Task: estimate the PET-OMAD-S (machine-learned potential) result for a substitutional arsenic impurity at the sulfur site (site 2 of 6) in Mo3SnS6Se2 (P3m1) (on 1 of 18 sublattice sites) (remark: doubtful: it includes the strain energy of another functional's geometry).
Answer: substitution energy 1.5 eV

Task: estimate the DFT (LDA) result for a neutral selenium antisite on the silver site (site 2 of 2) in K2Ag2TiSe4 (C222) (36-atom cell, μ_i = μ_i(pure element)) (remark: doubtful: it includes the strain energy of another functional's geometry).
Answer: E_f 1.6 eV

Q: What does DFT (r2SCAN) give for MgHfZrPd (P4mm)?
A: The formation enthalpy is -0.4 eV per atom.

Task: estimate the PBEsol+DMFT result for the FeRh2Al3(110) surface (P4/mmm) (t_film = 6.2 Å).
Answer: largest screened d-shell local moment in the paramagnetic phase 1.724 Bohr magnetons and largest equal-time local magnetic moment of any d shell 2.217 Bohr magnetons